Simulation summary

formula  case  theory  remark  result
amorphous form of InGaZnO4  O atom (bonded to 5 Zn; 3.95 Å from the defect) at interstitial H (charge +1; as a hydroxyl; nearest metals Zn at 2.3 Å, Ga at 2.4 Å, Zn at 2.8 Å, In at 3.0 Å and Ga at 3.1 Å)  r²SCAN  such values missed their lab check; a learned potential made the glass; the structure isn't a minimum in HSE06; includes a lasting rearrangement of the glass; the sign means little, as η is near 1  ¹⁷O quadrupolar coupling constant C_Q 1.35 MHz; electric-field-gradient (EFG) asymmetry η 0.98
amorphous In-Ga oxide (In:Ga = 1:1)  O atom (bonded to 3 In and 1 Ga at 1.88 to 2.36 Å), defect-free, quenched sample 3  r²SCAN  such values missed their lab check; a learned potential made the glass  ¹⁷O quadrupolar coupling constant C_Q -2.16 MHz; electric-field-gradient (EFG) asymmetry η 0.37
amorphous oxide with a metal composition of In:Ga:Zn = 2:1:1  O atom (bonded to 2 In and 1 Ga; to 2 In, 1 Ga and 1 Zn without the defect; 3.08 Å from the defect) at interstitial H (charge -1; as a hydroxyl; nearest metals Ga at 2.4 Å, In at 2.7 Å, In at 2.9 Å, Zn at 2.9 Å and In at 3.1 Å)  HSE06 on r2SCAN geometries  such values missed their lab check; a learned potential made the glass; the structure isn't a minimum in HSE06; it may ionize in a larger cell; metals trap two of the electrons, and in HSE06 such forms are almost never as stable as charge +1; includes a lasting rearrangement of the glass  ¹⁷O quadrupolar coupling constant C_Q 4.71 MHz
amorphous In-Ga-Zn oxide (In:Ga:Zn = 1:3:2)  O atom (bonded to 1 In, 1 Ga and 1 Zn; 2.78 Å from the defect) at an O vacancy (charge 0; the missing O was bonded to 1 Ga and 3 Zn; nearest metals Zn at 1.4 Å, Ga at 1.6 Å, Zn at 2.0 Å, Zn at 2.0 Å and Ga at 3.1 Å)  HSE06 on r2SCAN geometries  such values missed their lab check; a learned potential made the glass  ¹⁷O quadrupolar coupling constant C_Q 4.45 MHz
amorphous In-Ga-Zn oxide (In:Ga:Zn = 1:3:6)  O atom (bonded to 1 Ga and 3 Zn; 3.90 Å from the defect) at an O vacancy (charge +2; the missing O was bonded to 1 Ga and 3 Zn; nearest metals Zn at 2.0 Å, Zn at 2.5 Å, Zn at 2.7 Å, Ga at 2.8 Å and Ga at 3.1 Å)  r²SCAN  such values missed their lab check; a learned potential made the glass; includes a lasting rearrangement of the glass  ¹⁷O quadrupolar coupling constant C_Q -3.74 MHz; electric-field-gradient (EFG) asymmetry η 0.82
amorphous oxide with a metal composition of In:Ga:Zn = 5:1:3  O atom (bonded to 3 In; 2.91 Å from the defect) at an O vacancy holding one H (charge +1; as H on metal; the missing O was bonded to 2 In, 1 Ga and 1 Zn; nearest metals In at 2.0 Å, In at 2.2 Å, Zn at 2.5 Å, Ga at 2.8 Å and Zn at 3.6 Å)  HSE06 on r2SCAN geometries  such values missed their lab check; a learned potential made the glass; the structure isn't a minimum in HSE06  ¹⁷O quadrupolar coupling constant C_Q 5.29 MHz
amorphous oxide with a metal composition of In:Ga:Zn = 4:1:1  O atom (bonded to 2 In and 1 Ga; 3.51 Å from the defect) at an O vacancy (charge 0; the missing O was bonded to 2 In and 1 Ga; nearest metals In at 1.6 Å, In at 1.8 Å, Ga at 2.8 Å, In at 3.2 Å and In at 3.9 Å)  LAK on r2SCAN geometries  such values missed their lab check; a learned potential made the glass; includes a lasting rearrangement of the glass  ¹⁷O quadrupolar coupling constant C_Q 4.10 MHz
amorphous oxide with a metal composition of In:Ga:Zn = 4:2:3  O atom (bonded to 3 In and 1 Zn at 2.08 to 2.25 Å), pristine structure from quench run 5  r2SCAN with semicore states  such values missed their lab check; a learned potential made the glass  ¹⁷O quadrupolar coupling constant C_Q 2.06 MHz
amorphous oxide with a metal composition of In:Ga:Zn = 3:1:2  O atom (bonded to 3 In and 1 Zn at 1.94 to 2.34 Å), pristine structure from quench run 7  LAK on r2SCAN geometries  such values missed their lab check; a learned potential made the glass  ¹⁷O quadrupolar coupling constant C_Q -1.73 MHz
amorphous ternary oxide containing gallium and zinc in a mole ratio of 1 to 2  O atom (bonded to 1 Ga and 3 Zn; 3.46 Å from the defect) at interstitial H (charge -1; as a hydroxyl; nearest metals Ga at 2.3 Å, Zn at 2.3 Å, Zn at 2.4 Å, Zn at 2.6 Å and Zn at 2.7 Å)  LAK on r2SCAN geometries  such values missed their lab check; a learned potential made the glass; metals trap two of the electrons, and in HSE06 such forms are almost never as stable as charge +1; includes a lasting rearrangement of the glass  ¹⁷O quadrupolar coupling constant C_Q -1.33 MHz